We ran r2SCAN meta-GGA on NaBaLaH6 in P3 and found that its energy spacing of the two uppermost valence bands is 0.00 eV.